Relaxed structures from a DFT study of these cases:
- H2 adsorbed on amorphous MoO3 with 4.1 OH per nm² (a model of molybdenum's native oxide), carrying the product of Mo(cht)(CO)3 → Mo(cht)(CO)2* + CO
- the reaction Mo(cht)(CO)2* + H2 → Mo(cht)(CO)(H2)* + CO on amorphous MoO3 with 4.1 OH per nm² (a model of molybdenum's native oxide), carrying the product of Mo(cht)(CO)3 → Mo(cht)(CO)2* + CO
- the reaction Mo(cht)(CO)2* + H2 → MoH(cht)(CO)2* + H* (with that H on an atom that held the fragment) on amorphous MoO3 with 4.1 OH per nm² (a model of molybdenum's native oxide), carrying the product of Mo(cht)(CO)3 → Mo(cht)(CO)2* + CO

They can include metastable forms and reference structures, such as a clean host or a free molecule. Learned potentials proposed many of the starting structures, and made any amorphous part.

A slab (C9H16Mo25O77), relaxed in r2SCAN+rVV10 with the first 43 atoms held:
127
Lattice="13 0 0 -6.5 11.2583 0 0 0 30" pbc="T T F"
O -2.151 4.494 6
O -0.95 9.185 7.229
O 8.567 1.091 7.396
Mo -2.117 4.834 7.626
O -1.539 6.527 7.747
O 6.435 5.624 7.984
O 9.152 5.327 8.115
O -0.499 4.087 8.322
O 10.257 3.019 8.43
O 5.813 8.746 8.506
O 2.169 2.164 8.592
O 3.189 4.625 8.637
Mo -1.074 8.255 8.609
O 0.763 7.199 8.722
Mo 8.963 1.84 8.828
O 2.924 8.847 8.979
O 7.749 3.328 9.081
Mo 7.602 5.463 9.164
O -2.623 8.65 9.317
O 4.824 2.537 9.488
Mo 2.947 3.269 9.6
O 0.022 9.267 9.84
O 9.829 0.616 9.915
O -0.38 1.605 9.937
O 7.693 7.056 9.885
Mo 1.635 8.255 9.87
Mo -0.291 3.282 9.985
O -5.095 9.765 10.029
O 7.378 1.193 10.089
Mo 6.277 8.704 10.109
O -2.503 11.09 10.23
Mo 6.331 2.698 10.397
O 1.331 3.843 10.587
O 6.424 4.612 10.554
O -1.199 6.78 10.633
O 5.244 7.024 10.683
O 5.21 9.742 10.908
Mo -3.538 9.984 10.949
O 9.081 5.018 10.977
O -1.529 3.874 11.064
O 2.178 7.141 11.236
O 3.85 4.557 11.278
O 2.118 9.838 11.312
O 3.043 2.056 11.476
Mo 9.038 0.25 11.629
O 9.096 2.449 11.714
Mo 4.908 5.763 11.89
O -2.715 8.583 11.982
O 5.974 2.427 12.05
Mo 9.671 4.045 12.286
Mo -1.506 7.232 12.254
O -4.089 10.895 12.349
O 7.128 8.267 12.446
O 10.337 0.188 12.674
O 7.569 0.518 12.843
O 0.153 7.766 12.756
O -2.123 5.74 12.944
O 0.891 2.066 13.119
O 6.107 5.154 13.08
O 3.902 6.696 13.085
Mo 2.807 1.702 13.161
Mo 1.993 7.168 13.188
O 11.137 3.119 13.501
O 4.551 0.735 13.628
O 8.604 4.395 13.621
O 3.347 3.113 13.898
Mo 6.304 1.135 14.001
O 1.491 5.757 13.97
Mo 7.12 8.358 14.178
Mo -0.486 2.361 14.315
O 2.247 8.432 14.326
O -1.907 7.95 14.441
O 6.569 2.77 14.644
O -4.391 9.064 14.821
O 5.748 9.296 14.765
Mo 6.687 4.739 14.921
O 7.153 6.71 14.94
H 2.968 9.665 14.944
O 2.226 0.752 14.974
O 12.053 0.821 14.993
H -2.118 10.768 15.132
O 6.584 0.129 15.325
O 3.422 10.413 15.429
O 0.088 3.39 15.568
O 5.271 4.875 15.777
Mo -2.58 8.303 15.97
O -2.399 10.379 15.98
H 1.653 5.5 16.145
H 8.552 6.642 16.065
O 8.007 4.474 16.305
H 1.541 7.851 16.25
O 10.327 2.955 16.422
H -0.787 4.597 16.356
O -3.545 6.603 16.447
Mo 4.973 10.495 16.374
Mo -4.296 11.072 16.485
O -6.045 10.685 16.699
O -1.389 5.244 16.804
Mo 9.734 4.492 16.958
H 10.79 1.514 17.103
C 1.653 5.939 17.138
C 1.537 7.336 17.203
O -1.255 7.999 17.156
O -3.879 9.247 17.41
O 4.868 9.174 17.405
O 11.015 0.62 17.489
O 2.534 0.925 17.698
H -4.638 8.799 17.796
H 1.565 4.021 18.022
H 1.027 9.206 18.044
C 1.607 5.084 18.241
Mo -0.409 6.452 18.286
C 1.231 8.177 18.317
O 9.55 4.385 18.629
H -1.31 10.242 18.66
C -2.016 6.989 19.321
H -1.263 10.612 19.304
C -0.608 4.736 19.391
C 2.055 5.525 19.618
H 3.058 5.96 19.582
C 0.936 7.826 19.639
O -2.915 7.34 19.94
O -0.734 3.808 20.038
C 1.025 6.51 20.131
H 2.091 4.66 20.279
H 0.514 8.603 20.266
H 0.639 6.353 21.132

A slab (C9H14Mo25O77), relaxed in r2SCAN+rVV10 with the first 43 atoms held:
125
Lattice="13 0 0 -6.5 11.2583 0 0 0 30" pbc="T T F"
O -2.151 4.494 6
O -0.95 9.185 7.229
O 8.567 1.091 7.396
Mo -2.117 4.834 7.626
O -1.539 6.527 7.747
O 6.435 5.624 7.984
O 9.152 5.327 8.115
O -0.499 4.087 8.322
O 10.257 3.019 8.43
O 5.813 8.746 8.506
O 2.169 2.164 8.592
O 3.189 4.625 8.637
Mo -1.074 8.255 8.609
O 0.763 7.199 8.722
Mo 8.963 1.84 8.828
O 2.924 8.847 8.979
O 7.749 3.328 9.081
Mo 7.602 5.463 9.164
O -2.623 8.65 9.317
O 4.824 2.537 9.488
Mo 2.947 3.269 9.6
O 0.022 9.267 9.84
O 9.829 0.616 9.915
O -0.38 1.605 9.937
O 7.693 7.056 9.885
Mo 1.635 8.255 9.87
Mo -0.291 3.282 9.985
O -5.095 9.765 10.029
O 7.378 1.193 10.089
Mo 6.277 8.704 10.109
O -2.503 11.09 10.23
Mo 6.331 2.698 10.397
O 1.331 3.843 10.587
O 6.424 4.612 10.554
O -1.199 6.78 10.633
O 5.244 7.024 10.683
O 5.21 9.742 10.908
Mo -3.538 9.984 10.949
O 9.081 5.018 10.977
O -1.529 3.874 11.064
O 2.178 7.141 11.236
O 3.85 4.557 11.278
O 2.118 9.838 11.312
O 3.043 2.056 11.475
Mo 9.044 0.248 11.633
O 9.101 2.449 11.715
Mo 4.908 5.762 11.889
O -2.714 8.585 11.983
O 5.974 2.427 12.05
Mo 9.671 4.046 12.287
Mo -1.505 7.233 12.254
O -4.089 10.895 12.349
O 7.13 8.266 12.444
O 10.343 0.178 12.678
O 7.574 0.518 12.845
O 0.155 7.766 12.757
O -2.123 5.743 12.946
O 0.891 2.066 13.117
O 6.107 5.153 13.08
O 3.903 6.695 13.085
Mo 2.807 1.702 13.16
Mo 1.992 7.163 13.188
O 11.139 3.121 13.5
O 4.551 0.735 13.628
O 8.606 4.399 13.622
O 3.348 3.112 13.899
Mo 6.304 1.134 14
O 1.49 5.747 13.962
Mo 7.121 8.357 14.176
Mo -0.485 2.361 14.314
O 2.246 8.421 14.333
O -1.905 7.952 14.448
O 6.569 2.769 14.645
O -4.39 9.062 14.82
O 5.749 9.296 14.76
Mo 6.687 4.739 14.921
O 7.153 6.71 14.939
H 2.966 9.659 14.942
O 2.224 0.75 14.972
O 12.053 0.82 14.99
H -2.121 10.766 15.132
O 6.584 0.128 15.324
O 3.421 10.412 15.419
O 0.091 3.388 15.568
O 5.27 4.873 15.777
Mo -2.579 8.304 15.977
O -2.402 10.379 15.982
H 1.657 5.531 16.137
H 8.552 6.642 16.064
O 8.005 4.473 16.305
H 1.53 7.879 16.268
O 10.327 2.955 16.41
H -0.786 4.596 16.35
O -3.546 6.602 16.448
Mo 4.969 10.494 16.367
Mo -4.3 11.071 16.483
O -6.049 10.681 16.694
O -1.388 5.242 16.798
Mo 9.734 4.49 16.953
H 10.788 1.513 17.095
C 1.654 5.959 17.134
C 1.53 7.354 17.216
O -1.262 7.997 17.168
O -3.882 9.248 17.412
O 4.866 9.173 17.4
O 11.009 0.618 17.482
O 2.532 0.923 17.696
H -4.646 8.799 17.789
H 1.58 4.03 17.996
H 1.005 9.211 18.076
C 1.615 5.09 18.227
Mo -0.412 6.444 18.287
C 1.216 8.18 18.338
O 9.554 4.375 18.623
C -2.023 6.96 19.324
C -0.599 4.713 19.372
C 2.059 5.519 19.609
H 3.059 5.962 19.579
C 0.923 7.811 19.656
O -2.923 7.307 19.944
O -0.718 3.779 20.01
C 1.021 6.491 20.133
H 2.101 4.647 20.261
H 0.498 8.578 20.294
H 0.636 6.319 21.131

A slab (C8H16Mo25O76), relaxed in r2SCAN+rVV10 with the first 43 atoms held:
125
Lattice="13 0 0 -6.5 11.2583 0 0 0 30" pbc="T T F"
O -2.151 4.494 6
O -0.95 9.185 7.229
O 8.567 1.091 7.396
Mo -2.117 4.834 7.626
O -1.539 6.527 7.747
O 6.435 5.624 7.984
O 9.152 5.327 8.115
O -0.499 4.087 8.322
O 10.257 3.019 8.43
O 5.813 8.746 8.506
O 2.169 2.164 8.592
O 3.189 4.625 8.637
Mo -1.074 8.255 8.609
O 0.763 7.199 8.722
Mo 8.963 1.84 8.828
O 2.924 8.847 8.979
O 7.749 3.328 9.081
Mo 7.602 5.463 9.164
O -2.623 8.65 9.317
O 4.824 2.537 9.488
Mo 2.947 3.269 9.6
O 0.022 9.267 9.84
O 9.829 0.616 9.915
O -0.38 1.605 9.937
O 7.693 7.056 9.885
Mo 1.635 8.255 9.87
Mo -0.291 3.282 9.985
O -5.095 9.765 10.029
O 7.378 1.193 10.089
Mo 6.277 8.704 10.109
O -2.503 11.09 10.23
Mo 6.331 2.698 10.397
O 1.331 3.843 10.587
O 6.424 4.612 10.554
O -1.199 6.78 10.633
O 5.244 7.024 10.683
O 5.21 9.742 10.908
Mo -3.538 9.984 10.949
O 9.081 5.018 10.977
O -1.529 3.874 11.064
O 2.178 7.141 11.236
O 3.85 4.557 11.278
O 2.118 9.838 11.312
O 3.042 2.056 11.474
Mo 9.037 0.25 11.629
O 9.093 2.45 11.714
Mo 4.912 5.759 11.888
O 5.973 2.426 12.05
O -2.711 8.586 11.98
Mo 9.67 4.045 12.286
Mo -1.506 7.233 12.255
O -4.09 10.895 12.349
O 7.134 8.255 12.432
O 10.339 0.189 12.67
O 7.567 0.515 12.843
O 0.157 7.747 12.77
O -2.13 5.747 12.947
O 0.885 2.065 13.108
O 6.109 5.145 13.081
O 3.905 6.684 13.084
Mo 2.801 1.703 13.159
Mo 1.98 7.103 13.19
O 11.144 3.129 13.486
O 4.545 0.737 13.631
O 8.608 4.395 13.626
O 3.343 3.112 13.896
O 1.485 5.641 13.876
Mo 6.3 1.13 14.001
Mo 7.118 8.349 14.163
Mo -0.489 2.361 14.305
O -1.911 7.972 14.44
O 2.223 8.281 14.421
O 6.571 2.763 14.647
O 5.741 9.288 14.738
O -4.399 9.066 14.809
Mo 6.688 4.733 14.921
O 7.15 6.706 14.934
H 2.954 9.578 14.94
O 2.207 0.76 14.973
O 12.035 0.815 14.968
H -2.136 10.793 15.153
O 6.577 0.12 15.323
O 3.401 10.367 15.362
O 0.094 3.381 15.56
O 5.274 4.869 15.779
Mo -2.604 8.321 15.961
O -2.425 10.398 15.996
H 1.712 5.989 16.052
H 8.547 6.635 16.057
O 10.348 2.978 16.335
O 8.006 4.468 16.312
H -0.771 4.64 16.29
Mo 4.94 10.485 16.327
O -3.549 6.598 16.433
H 1.415 8.277 16.49
Mo -4.329 11.079 16.484
O -1.379 5.274 16.747
O -6.08 10.686 16.678
Mo 9.749 4.494 16.921
H 10.758 1.51 17.033
C 1.644 6.276 17.095
O -1.294 8.017 17.179
O 10.955 0.615 17.428
C 1.437 7.637 17.363
O -3.924 9.249 17.402
O 4.835 9.175 17.371
O 2.485 0.93 17.703
H 1.609 4.244 17.672
H -4.698 8.801 17.759
C 1.583 5.261 18.055
Mo -0.456 6.481 18.243
H 0.762 9.328 18.43
O 9.617 4.339 18.594
C 1.043 8.29 18.568
H -0.304 4.648 18.696
H -0.767 4.949 19.311
C -2.084 6.889 19.303
C 1.955 5.489 19.508
H 2.961 5.915 19.586
C 0.772 7.744 19.829
O -2.981 7.203 19.945
H 1.961 4.531 20.026
C 0.915 6.389 20.139
H 0.283 8.398 20.542
H 0.495 6.073 21.088

A slab (C8H16Mo25O76), relaxed in r2SCAN+rVV10 with the first 43 atoms held:
125
Lattice="13 0 0 -6.5 11.2583 0 0 0 30" pbc="T T F"
O -2.15 4.494 6
O -0.95 9.185 7.229
O 8.567 1.091 7.396
Mo -2.117 4.834 7.626
O -1.539 6.527 7.747
O 6.435 5.624 7.984
O 9.152 5.327 8.115
O -0.499 4.086 8.322
O 10.257 3.019 8.43
O 5.812 8.746 8.506
O 2.169 2.164 8.592
O 3.189 4.625 8.637
Mo -1.074 8.255 8.609
O 0.763 7.199 8.722
Mo 8.962 1.84 8.828
O 2.924 8.847 8.979
O 7.749 3.328 9.081
Mo 7.602 5.463 9.164
O -2.623 8.65 9.317
O 4.824 2.537 9.488
Mo 2.947 3.269 9.6
O 0.022 9.267 9.84
O 9.829 0.616 9.915
O -0.38 1.605 9.937
O 7.693 7.056 9.885
Mo 1.635 8.255 9.87
Mo -0.29 3.282 9.985
O -5.095 9.765 10.029
O 7.378 1.193 10.089
Mo 6.277 8.704 10.109
O -2.503 11.09 10.23
Mo 6.331 2.698 10.397
O 1.331 3.843 10.587
O 6.424 4.612 10.554
O -1.199 6.78 10.633
O 5.244 7.024 10.683
O 5.21 9.742 10.908
Mo -3.538 9.984 10.949
O 9.081 5.018 10.977
O -1.529 3.874 11.064
O 2.178 7.141 11.236
O 3.85 4.557 11.278
O 2.118 9.838 11.312
O 3.042 2.056 11.474
Mo 9.038 0.25 11.629
O 9.094 2.45 11.714
Mo 4.912 5.759 11.887
O 5.972 2.426 12.05
O -2.711 8.586 11.98
Mo 9.67 4.044 12.286
Mo -1.506 7.232 12.255
O -4.09 10.894 12.349
O 7.134 8.254 12.432
O 10.341 0.188 12.669
O 7.567 0.515 12.842
O 0.157 7.746 12.77
O -2.13 5.746 12.946
O 0.885 2.064 13.108
O 6.109 5.145 13.08
O 3.905 6.684 13.084
Mo 2.801 1.702 13.159
Mo 1.98 7.103 13.19
O 11.144 3.128 13.486
O 4.545 0.737 13.63
O 8.608 4.395 13.626
O 3.342 3.112 13.897
O 1.485 5.641 13.876
Mo 6.3 1.129 14
Mo 7.118 8.348 14.163
Mo -0.49 2.36 14.305
O -1.912 7.971 14.44
O 2.222 8.282 14.42
O 6.571 2.763 14.646
O 5.741 9.286 14.738
O -4.399 9.066 14.808
Mo 6.689 4.733 14.921
O 7.151 6.705 14.934
H 2.954 9.579 14.94
O 2.208 0.759 14.973
O 12.035 0.814 14.967
H -2.132 10.791 15.156
O 6.577 0.119 15.322
O 3.401 10.367 15.363
O 0.094 3.38 15.56
O 5.274 4.869 15.778
Mo -2.604 8.319 15.961
O -2.424 10.396 15.998
H 1.712 5.988 16.05
H 8.547 6.633 16.056
O 10.348 2.976 16.335
O 8.006 4.466 16.312
H -0.771 4.638 16.29
Mo 4.94 10.484 16.327
O -3.548 6.596 16.432
H 1.413 8.276 16.49
Mo -4.328 11.077 16.483
O -1.379 5.271 16.747
O -6.08 10.684 16.677
Mo 9.749 4.492 16.921
H 10.758 1.509 17.033
C 1.644 6.275 17.094
O -1.294 8.015 17.179
O 10.955 0.614 17.429
C 1.436 7.636 17.363
O -3.925 9.247 17.402
O 4.835 9.174 17.372
O 2.485 0.928 17.703
H 1.611 4.243 17.671
H -4.699 8.799 17.757
C 1.584 5.26 18.054
Mo -0.455 6.478 18.243
H 0.761 9.326 18.43
O 9.617 4.337 18.594
C 1.043 8.288 18.568
H -0.302 4.645 18.696
H -0.765 4.946 19.312
C -2.083 6.886 19.304
C 1.957 5.488 19.506
H 2.963 5.915 19.583
C 0.773 7.742 19.829
O -2.979 7.199 19.946
H 1.965 4.53 20.025
C 0.917 6.387 20.139
H 0.284 8.396 20.543
H 0.498 6.07 21.087
